Calculated properties

| compound | system | functional | remark | result |
|---|---|---|---|---|
| the product complex of the gas-phase abstraction IrCl3 + SiH3 → IrCl2 + SiH3Cl | quartet | ωB97X-D3(BJ) | - | Ir-Cl distance (bond that the reaction breaks) 2.67 Å; Ir-Cl Mayer bond order (bond that the reaction breaks) 0.24; Si-Cl distance (bond that the reaction forms) 2.10 Å; Si-Cl Mayer bond order (bond that the reaction forms) 0.98 |
| gaseous IrCl(CO)3⁻ | doublet, anion of: tricarbonylchloroiridium | ωB97X-D3(BJ) | - | Ir-Cl distance 2.409 Å; shortest Ir-C distance (center to ligand) 1.835 Å; longest Ir-C distance (center to ligand) 1.920 Å; smallest C-Ir-C angle 93 degrees; largest C-Ir-C angle 168 degrees; smallest C-Ir-Cl angle 88 degrees |
| the reactant complex of the gas-phase ligand exchange IrCl(CO)3 + Al(CH3)3 → Ir(CH3)(CO)3 + Al(CH3)2Cl | singlet | ωB97X-D3(BJ) | - | Ir-Cl distance (bond that the reaction breaks) 2.36 Å; Ir-Cl Mayer bond order (bond that the reaction breaks) 0.57; Al-C distance (bond that the reaction breaks) 1.98 Å; Al-C Mayer bond order (bond that the reaction breaks) 1.01; Ir-C distance (bond that the reaction forms) 3.54 Å; Ir-C Mayer bond order (bond that the reaction forms) 0.00 |
| reactant-side complex on the gas-phase abstraction pathway from IrCl(CO)3 + H to Ir(CO)3 + HCl | spin multiplicity 2 | ωB97X-D3(BJ) | - | Ir-Cl distance (bond that the reaction breaks) 2.34 Å; Ir-Cl Mayer bond order (bond that the reaction breaks) 0.73; H-Cl distance (bond that the reaction forms) 2.93 Å; H-Cl Mayer bond order (bond that the reaction forms) 0.00 |
| post-reactive complex for IrCl(CO)3 + Zn(C2H5)2 → Ir(C2H5)(CO)3 + Zn(C2H5)Cl (ligand exchange, gas phase) | calculated as a singlet | ωB97X-D3(BJ) | - | Ir-Cl distance (bond that the reaction breaks) 3.63 Å; Ir-Cl Mayer bond order (bond that the reaction breaks) 0.00; Zn-C distance (bond that the reaction breaks) 3.38 Å; Zn-C Mayer bond order (bond that the reaction breaks) 0.03; Ir-C distance (bond that the reaction forms) 2.15 Å; Ir-C Mayer bond order (bond that the reaction forms) 0.79 |
| gaseous IrCl(PF3)2 | - | PBE0-D3(BJ) | - | Ir-Cl distance (centre to ligand) 2.208 Å; Ir-P distance (centre to ligand) 2.099 Å; intrinsic atomic orbital charge on the central Ir -0.05 e; Bader charge on the central Ir 0.03 e |
| gas-phase formation of IrCl2I and HCl from IrCl3 and HI by protonolysis | - | ωB97X-D3(BJ) | - | Ir-Cl distance (reacting bond in the first reactant) 2.18 Å; Ir-Cl Mayer bond order (reacting bond in the first reactant) 1.14; Hirshfeld charge on the Ir in the first reactant 0.28 e; H-I distance (reacting bond in the second reactant) 1.61 Å; H-I Mayer bond order (reacting bond in the second reactant) 0.99 |
| insertion IrCl(CO)3(g) + SiH2(g) → Ir(SiH2Cl)(CO)3(g) | - | ωB97X-D3(BJ) | - | Ir-Cl distance (broken bond, in the product) 3.65 Å; Ir-Cl Mayer bond order (broken bond, in the product) 0.02; Ir-Si distance (new bond in the product) 2.42 Å; Ir-Si Mayer bond order (new bond in the product) 0.73; Si-Cl distance (new bond in the product) 2.08 Å; Si-Cl Mayer bond order (new bond in the product) 1.08 |
| gaseous IrCl⁻ | quartet, anion of: iridium monochloride | ωB97X-D3(BJ) | a ground state's spin is unsure | Ir-Cl distance 2.368 Å |
| the gas-phase protolysis IrCl(CO)3 + CH3OH → Ir(CH3O)(CO)3 + HCl | - | ωB97X-D3(BJ) | - | Ir-Cl distance (reacting bond in the first reactant) 2.33 Å; Ir-Cl Mayer bond order (reacting bond in the first reactant) 0.75; Hirshfeld charge on the Ir in the first reactant 0.00 e; H-O distance (reacting bond in the second reactant) 0.96 Å; H-O Mayer bond order (reacting bond in the second reactant) 0.98 |
| gaseous IrCl2 | name: iridium dichloride | ωB97X-D3(BJ) | - | Ir-Cl distance (center to ligand) 2.188 Å; Cl-Ir-Cl angle 180 degrees |
| an intermediate of the gas-phase ligand exchange IrCl(CO)3 + AlH(CH3)2 → IrH(CO)3 + Al(CH3)2Cl | singlet, with both the old and the new bonds, off the path | ωB97X-D3(BJ) | - | Ir-Cl distance (bond that the reaction breaks) 2.63 Å; Ir-Cl Mayer bond order (bond that the reaction breaks) 0.20; Al-H distance (bond that the reaction breaks) 1.90 Å; Al-H Mayer bond order (bond that the reaction breaks) 0.26; Ir-H distance (bond that the reaction forms) 1.67 Å; Ir-H Mayer bond order (bond that the reaction forms) 0.57 |